According to PBE0-D3(BJ)//ωB97X-D3(BJ), the dipolar dissociation (DD) channel e⁻ + LaCl2Br → Br⁻ + [LaCl2]⁺ + e⁻ (gas phase) (remark: not checked against measurements) has a 0 K thermochemical threshold energy of 7.30 eV.
According to r2SCAN+rVV10, SiI4 on clean Mo(110) (coverage 0.89 per nm², reacted: split into Si (on Mo) and 4 × I (on Mo), 4 I-Si bonds opened) has a Bader charge of the adsorbate, summed over its original atoms of -2.02 e and a change in work function on adsorption (ΔΦ) of -0.57 eV.
According to r2SCAN+rVV10, AlMe3 adsorbed on bare C54-TiSi2(001) (0.64 intact molecules per nm²) (remark: the thin slab distorts; the surface is metastable, as it has a lower form; a bond of the surface opens) has a shortest adsorbate–surface Al–Ti distance of 2.93 angstrom, a shortest adsorbate–surface Al–Si distance of 2.58 angstrom, a shortest adsorbate–surface C–Ti distance of 2.35 angstrom, a shortest adsorbate–surface H–Ti distance of 2.10 angstrom, a largest change in d(Al–C) from the free to the adsorbed molecule of 0.167 angstrom and a largest change in d(C–H) from the free to the adsorbed molecule of 0.020 angstrom.
According to PBEsol on r2SCAN geometries, slip by [0001] on (10-10) in GaP [P63mc] (between atomic planes 2.22 Å apart) (remark: not checked against measurements) has an unstable stacking energy, atoms relaxed only perpendicular to the fault plane of 1630 mJ/m².
According to r2SCAN+rVV10, the ligand transfer F* + SiCl4 → Cl* + SiFCl3, which hands Cl to a top Al atom (originally bonded to 6 F; already with 1 Cl in place of as many F) on (01-12) surface of α-AlF3 at its hexacoordinate site (in-plane supercell area: 1.92 nm2) has a Bader charge of the reacting F atom in the activated complex of -0.91 e, a Bader charge of the reacting Si atom in the activated complex of 3.04 e and a Bader charge of the reacting Cl atom in the activated complex of -0.73 e.
At the HSE06 level, a N–vacancy defect pair (N_O–V_In) in bixbyite indium oxide [Ia-3, #206] (ground-state configuration in each charge state) (remark: its two charges lie on unlike sites or axes; not checked against measurements) shows a transition level ε(2+/0) measured from the VBM of 2.38 eV, a ∂(ε(+2/0) − E_VBM)/∂P of -4 meV/GPa and a rate of change with pressure of EC − ET for the (+2/0) level of 41 meV/GPa.
According to r²SCAN, V_Si near the interface of Si0.5Ge0.5 grown pseudomorphically on Si(001) (0.7 Å into the Si from interface 1, at a site bonded to 1 Ge + 3 Si, Fermi level at the VBM of Si0.5Ge0.5, against Si) (remark: one site in one model; a nearby site is lower; a lower state of another sort isn't counted; not checked against measurements) has a formation energy for a defect charge of 0 of 3.64 eV.
At the r2SCAN+rVV10//rev-vdW-DF2 level, the reaction Ta((CH3)3CN)(N(CH3)2)2(NH3)* → Ta((CH3)3CN)(N(CH3)2)(NH3)* + N(CH3)2* on N-terminated ε-TaN(10-11) (remark: the same calculation in rev-vdW-DF2 missed its lab check; the barrier may be too low, as DFT didn't follow the whole path) shows a reaction barrier measured from the adsorbed reactant of 0.68 eV.
At the RPBE ΔSCF on r2SCAN+rVV10 geometries level, a C atom (bonded to 3 H and C; C-C 1.52 Å; one of 8 alike) of gaseous bis(N,N'-diisopropylacetamidinato)magnesium (Mg(iPr-amd)2) (isolated molecule) (remark: its lab check passed, but lacked some of these elements) shows a C 1s CEBE (vs. vacuum, calibrated to one measured line) of 289.93 eV and a C 1s XPS peak shift in binding energy, referenced to C with 4 bonded H neighbours in CH4 vapour of -0.91 eV.
According to r²SCAN, the tetragonal polymorph of ZrO2 (P42/nmc) with 12.5% of its cation sites taken by Gd and 12.5% by Nb (zero stress, one Zr24Gd4Nb4O64 special quasirandom structure (SQS)) (remark: the same calculation in r2SCAN+rVV10 missed its lab check) has a total energy difference with respect to the polar Pca2_1 polymorph of -29.4 meV per formula unit.
At the PBEsol level, the Σ5 (430)/(100)[001] asymmetric tilt grain boundary in diamond-cubic C (remark: from thin grains and few k-points, so it can be tenths of an eV off) shows an energy of the highest occupied state relative to the bulk valence-band top of -0.24 eV and a lowest unoccupied level relative to the bulk conduction band minimum of -0.44 eV.
According to HSE06, an O–vacancy defect pair (O_N–V_N) in wurtzite gallium nitride (ground-state configuration in each charge state) (remark: the pair may not be bound; not checked against measurements) has a minimum principal component of the elastic dipole tensor, charge state +2, Fermi level at the valence band maximum (positive for expansion) of -2.5 eV, a second-largest principal value of the elastic dipole tensor Pij at q = +2 with the Fermi level at the valence band edge (positive sign for expansion) of 1.6 eV and a maximum principal elastic dipole, charge +2, EF − E_VBM = 0 (positive for expansion) of 3.8 eV.
According to r2SCAN+rVV10, the reaction B-C + NH3 → B-NH2 + H-C of one molecule with one B-C bond in amorphous SiBCN with 8% H (modelled as Si28B24N54C8H10) (at one 1.64 Å bond picked for a low transition state and for a low product, with the attacked B bonded to 1 N and 2 C, and the leaving C to 2 B and 2 Si at angles of 91°, 117° and 121° to the bond) (remark: barely checked against measurements; the glass is a bond-switching model; this glass's gap and easiest reactions may be those of defects; probably about 0.2 eV too low, to judge by coupled cluster on molecules) has an energy of the transition state with respect to the separated reactants (free molecule and glass) of -0.25 eV and an activation barrier ΔE‡ referenced to the molecule's most stable precursor state at the bond of 1.08 eV.
At the PBEsol on r2SCAN geometries level, an extra Ru atom in amorphous SiBCN with 8% H (charge +3, Fermi level at mid-gap, mean over cells' lowest sites) (remark: not checked against measurements; the glass is a bond-switching model; the guest binds to a flaw of the glass in some cells; the glass settled further in some cells; charge or spin leaves the guest in some cells) shows a solution energy with respect to elemental bulk Ru of 3.41 eV and an E_sol (ref. free Ru atom) of -4.35 eV.
According to r2SCAN-D4/SMD//B3LYP-D4 with 12 explicit outer waters, the aqueous half-reaction [MoO(OH)(H2O)4]²⁺ + H⁺ + e⁻ ⇌ [MoO(H2O)5]²⁺ (remark: the method's mean absolute error on like measurements is 0.30 V; a structure keeps a stray imaginary mode) has a standard electrode potential vs SHE of -0.58 V.
According to r²SCAN, Au migration by the vacancy mechanism in TaSi2 [P6222] (on Ta's site, paired with a vacancy of Ta) has a Bader charge of Au in the lowest-energy configuration of -0.87 e, a μ(Au) in the lowest-energy state of 0.0 Bohr magnetons, a relaxation volume in the lowest-energy state of -0.8 Å³, a closest Au-Si contact in the lowest-energy structure of 2.53 angstrom and a closest Au-Ta contact in the lowest-energy structure of 3.24 angstrom.